Simulation summary

Crystal; Case; Method; Specific surface energy [J/m²]
A-Ce2O3; (0001) slab, 11.9 Å thin film; PBEsol; 0.82